First-principles data

According to LDA, a freestanding sheet of ordered FeSe0.5S0.5 (remark: doubtful: the cell and its end members may not have kept one structure) has an alloy formation energy referenced to the corresponding FeS and FeSe sheets of -5.798 meV atom⁻¹.
At the SevenNet-0 (machine-learned potential) level, a sheet of Fe4SeS3 (remark: doubtful: the cell and its end members may not have kept one structure) shows an alloy formation energy referenced to the corresponding FeS and FeSe sheets of -18.59 meV atom⁻¹.